Simulation summary

r²SCAN predicts that Bi(Se) (next to 1 Au and 3 Ni) in AuNi5Se8 (I-4m2) (1 out of 16) has a lattice constant a of 7.203 Å, a lattice constant c of 10.17 Å, a mean distance from the doped site to its 4 nearest neighbours of 2.652 Å and a change in volume per atom of 1.687 %.
HSE gives CdZn6O7 (Imm2) a lattice constant a of 3.270 Å, a lattice constant b of 23.08 Å and a lattice constant c of 4.624 Å.
r²SCAN predicts that Sc8InS4 (I4/m) has a lattice constant a of 12.18 Å and a lattice constant c of 3.625 Å.
r²SCAN predicts that Pb(Ge) (next to 2 Ge, 4 Hf and 3 Zr) in HfZrGe2 (Pmc21) (1 out of 16) has a lattice constant a of 3.946 Å, a lattice constant b of 5.402 Å, a lattice constant c of 7.076 Å, a mean distance from the doped site to its 9 nearest neighbours of 2.907 Å and a change in volume per atom of 2.043 %.
HSE predicts that Cs2AlF5 (P4/mmm) has a lattice constant a of 6.635 Å, a lattice constant c of 3.855 Å, a density of 3.794 g/cm³, a mean distance to the nearest neighbour of 2.133 Å and a mean distance from F to its nearest neighbour of 1.819 Å.
r²SCAN gives Sc2IrPd3Si4 (P-4m2) a lattice constant a of 3.903 Å and a lattice constant c of 10.45 Å.
GGA-PBEsol predicts that MgCuMn3O8 (C2/m) (remark: doubtful) has a lattice constant a of 9.605 Å, a lattice constant b of 5.669 Å and a lattice constant c of 5.629 Å.
r2SCAN+rVV10 predicts that Li(Cu) in copper(II) metasilicate (CuSiO3) (Pmma) (1 out of 8) (remark: not the ground state) has a lattice constant a of 8.510 Å, a lattice constant b of 2.816 Å, a lattice constant c of 4.614 Å, a mean distance from the doped site to its 4 nearest neighbours of 1.909 Å and a change in volume per atom of -1.289 %.
r²SCAN gives Ga(Si) (next to 5 Si, 1 V and 4 W) in VWSi4 (P4/mmm) (1 out of 16) a lattice constant a of 3.173 Å, a lattice constant c of 7.822 Å, a mean distance from the doped site to its 10 nearest neighbours of 2.633 Å and a change in volume per atom of 0.938 %.
r²SCAN gives Cs2NaInH6 (Fm-3m) a lattice constant a of 8.855 Å.
r2SCAN+D3(BJ) predicts that Se substituting for S (site 1 of 3) in MoSTe (P3m1) (1 in 12) has a lattice constant a of 3.350 Å, a lattice constant c of 19.99 Å, a mean distance from the doped site to its 3 nearest neighbours of 2.559 Å and a change in volume per atom of 0.698 %.
r²SCAN gives Co(Ni) (site 4 of 5) in NbNi14Zn (P4/mmm) (1 out of 28) a lattice constant a of 5.013 Å, a lattice constant c of 7.050 Å, a mean distance from the doped site to its 12 nearest neighbours of 2.531 Å and a change in volume per atom of 0.240 %.
r²SCAN predicts that Ga(Al) (next to 4 P) in Al4P3As (P-4m2) (1 out of 16) has a lattice constant a of 3.909 Å, a lattice constant c of 11.04 Å, a mean distance from the doped site to its 4 nearest neighbours of 2.379 Å and a change in volume per atom of -0.073 %.
r²SCAN predicts that germanium carbide (GeC) (P2/m) has a lattice constant a of 3.999 Å, a lattice constant b of 3.273 Å, a lattice constant c of 5.336 Å, a density of 4.339 g/cm³, a mean distance to the nearest neighbour of 1.657 Å and a mean distance from Ge to its 2 nearest neighbours of 1.964 Å.
r²SCAN predicts that Si substituting for Al in SrPt3Al2 (P6/mmm) (8.33% Si) has a lattice constant a of 5.694 Å, a lattice constant c of 3.885 Å, a mean distance from the doped site to its 6 nearest neighbours of 2.484 Å and a change in volume per atom of -0.339 %.
r2SCAN+D3(BJ) gives Hf4SSe4Te3 (P1) a lattice constant a of 3.809 Å, a lattice constant b of 6.591 Å and a lattice constant c of 13.44 Å.